DFT results

ZnHfN2 [R-3m] was studied in PET-MAD-S 1.6 (machine-learned potential), where its B0 equals 208 GPa.
Within DFT (PBEsol), Cs3TaS2Po2 [Fmm2] is found to have a B0 of 12 GPa.
Within DFT (PBEsol), Ta2NbWC3 [R3m] is found to have a B0 of 310 GPa.
Within DFT (PBEsol), Sr2PtAl [R3m] is found to have a B0 of 26 GPa.
Sc2InGaO6 [P-3m1] was studied in DFT (PBEsol), where its B0 equals 168 GPa.
Ag4SiGeTe6 [Cm] was studied in SevenNet-l3i5 (machine-learned potential), where its B0 equals 36 GPa.
Within HSE06 hybrid DFT, NbAgNi4 [F-43m] is found to have a B0 of 209 GPa.
Within SOGGA, Ba2CoAuN [P4/mmm] is found to have a B0 of 71 GPa.
Within DFT (PBEsol), MnPd7 [Fm-3m] (remark: not the ground state) is found to have a B0 of 192 GPa.
Within r2SCAN meta-GGA, RuGa2 [I4/mmm] is found to have a B0 of 181 GPa.
RbAcSeTe [R3m] was studied in PET-OMat-S (machine-learned potential), where its B0 equals 25 GPa.
Ca2Pd4SiGeSb2 [Amm2] was studied in r2SCAN meta-GGA, where its B0 equals 91 GPa.